Task: estimate the r²SCAN result for orthorhombic AgInS3Ti in Cmcm.
Answer: elastic constant C11 110 GPa, elastic constant C12 29.8 GPa, elastic constant C13 30.0 GPa, elastic constant C22 65.9 GPa, elastic constant C23 55.7 GPa and elastic constant C33 144 GPa

Q: What does r2SCAN+rVV10 give for triclinic C15H23NO5 in P1?
A: The elastic constant C45 is -1.5 GPa, the elastic constant C46 is 0.2 GPa and the elastic constant C56 is 0.4 GPa.

Task: estimate the r2SCAN+rVV10 result for orthorhombic AlSbSr in Pnma.
Answer: elastic constant C11 60.3 GPa, elastic constant C12 20.9 GPa, elastic constant C13 32.7 GPa, elastic constant C22 81.6 GPa, elastic constant C23 28.3 GPa and elastic constant C33 72.6 GPa

Task: estimate the r²SCAN result for tetragonal Fe2Si2U in I4/mmm.
Answer: elastic constant C11 156 GPa, elastic constant C12 146 GPa, elastic constant C13 85.1 GPa, elastic constant C33 174 GPa, elastic constant C44 63.8 GPa and elastic constant C66 85.5 GPa

Q: What does r2SCAN+U give for MnTi(PO4)2 in P21/m?
A: The elastic constant C11 is 113 GPa, the elastic constant C12 is 2.8 GPa, the elastic constant C13 is 47.2 GPa, the elastic constant C22 is 127 GPa, the elastic constant C23 is 1.5 GPa and the elastic constant C33 is 133 GPa.

Q: What does r²SCAN give for orthorhombic Ag3MgY4 in Pmmm?
A: The elastic constant C44 is 19.4 GPa, the elastic constant C55 is 34.7 GPa and the elastic constant C66 is 37.1 GPa.

Q: What does r2SCAN+rVV10 give for HS2IO8 in P21/c?
A: The elastic constant C44 is 9.2 GPa, the elastic constant C55 is 9.5 GPa, the elastic constant C66 is 17.6 GPa, the elastic constant C15 is -6.1 GPa, the elastic constant C25 is 1.0 GPa and the elastic constant C35 is 2.8 GPa.

Task: estimate the r2SCAN+U result for monoclinic Fe4Nb2O9 in Cc.
Answer: elastic constant C44 34.8 GPa, elastic constant C55 41.6 GPa, elastic constant C66 47.4 GPa, elastic constant C15 -14.3 GPa, elastic constant C25 -5.7 GPa and elastic constant C35 -1.5 GPa

Q: What does r²SCAN give for monoclinic Au2Ca3Ge4 in C2/m?
A: The elastic constant C46 is -8.5 GPa.

Task: estimate the r2SCAN+rVV10 result for monoclinic As4LaSr2Zn2 in C2/m.
Answer: elastic constant C44 37.2 GPa, elastic constant C55 33.5 GPa, elastic constant C66 38.2 GPa, elastic constant C15 4.7 GPa, elastic constant C25 -1.9 GPa and elastic constant C35 5.6 GPa

Q: What does r2SCAN+rVV10 give for Ta3Te4Se2 in C2/m?
A: The elastic constant C46 is 17.2 GPa.

Q: What does r²SCAN give for orthorhombic Mo3PtTa4 in Pmmm?
A: The elastic constant C44 is 140 GPa, the elastic constant C55 is 76.5 GPa and the elastic constant C66 is 86.0 GPa.